Crystal	Space group	System	Theory	Remark	Result
ReS₄W	#12	-	rev-vdW-DF2	-	computed band gap 0.00 eV
Al₃Ca₄Li₅	#10	-	r2SCAN+D3(BJ)	-	density of states within about 0.4 eV of the Fermi level 0.520 states/eV per atom
ordered W₀.₅Mo₀.₅N	#156	(112̄0) slab, 4.4 Å thick film	GGA-PBEsol	-	work function 3.71 eV
MoS₄Zr	#59	freestanding sheet, 2 ML	DFT-LDA	-	cleavage energy 0.39 J/m²
rock-salt CGe	#225	B at the C position (BC), sublattice concentration 1/16	GGA-PBEsol	-	density of states within about 0.4 eV of the Fermi level 0.351 states/eV per atom
CdMg₂O₃	#71	(010) slab, 9.0 Å thick film	revPBE	-	electron affinity 2.85 eV
Ga₆In₆S₆Se₅Te	#157	-	HSE	doubtful: it includes the strain energy of another functional's geometry	energy of mixing from InGaSSe and InGaSTe in the P-6m2 structure -0.822 meV/atom
C₄Mo₃Ti	#187	-	AM05	-	magnetic moment 0.00 μB per atom